First-principles data

rhombohedral LuNaTe2 (R-3m, no. 166) by DFT-PBEsol → C13 19.80 GPa, C33 47.11 GPa, C44 19.69 GPa, VRH Poisson's ratio 0.243, polycrystalline longitudinal elastic wave velocity vl 3.107 km s⁻¹, isotropic aggregate VS 1.810 km s⁻¹
tetragonal CuAgY (I4mm, no. 107) by DFT-HSE06 → C13 63.04 GPa, C33 127.8 GPa, C44 26.41 GPa, VRH Poisson's ratio 0.321, polycrystalline longitudinal elastic wave velocity vl 4.016 km s⁻¹, isotropic aggregate VS 2.060 km s⁻¹
NiAgAl2 (R3m) by DFT-PBEsol → C13 77.14 GPa, C33 223.8 GPa, C44 47.00 GPa, VRH Poisson's ratio 0.334, polycrystalline longitudinal elastic wave velocity vl 5.277 km s⁻¹, isotropic aggregate VS 2.634 km s⁻¹
Ba4N2FBr (R-3m) by DFT-PBEsol → C13 32.71 GPa, C33 77.08 GPa, C44 21.75 GPa, VRH Poisson's ratio 0.304, polycrystalline longitudinal elastic wave velocity vl 3.700 km s⁻¹, isotropic aggregate VS 1.962 km s⁻¹
tetragonal HfMgK2Te4 (I-42m, no. 121) by DFT-PBEsol → C13 10.18 GPa, C33 58.32 GPa, C44 9.58 GPa, VRH Poisson's ratio 0.271, polycrystalline longitudinal elastic wave velocity vl 2.608 km s⁻¹, isotropic aggregate VS 1.462 km s⁻¹
rhombohedral ZnSrC2O6 (R-3, no. 148) by DFT-PBEsol → C13 66.25 GPa, C33 98.51 GPa, C44 31.44 GPa, VRH Poisson's ratio 0.349, polycrystalline longitudinal elastic wave velocity vl 5.870 km s⁻¹, isotropic aggregate VS 2.825 km s⁻¹
tetragonal AlRh2W (I4/mmm, no. 139) by DFT-PBEsol → C13 214.9 GPa, C33 379.8 GPa, C44 96.10 GPa, ħω_p (directional average) 4.694 eV, unscreened plasma energy in the basal plane 4.961 eV, bare c-axis plasma frequency ωp,c 4.106 eV
trigonal Al2CuNi (P3m1, no. 156) by DFT-HSE06 → C13 75.55 GPa, C33 228.4 GPa, C44 49.67 GPa, VRH Poisson's ratio 0.330, polycrystalline longitudinal elastic wave velocity vl 5.600 km s⁻¹, isotropic aggregate VS 2.823 km s⁻¹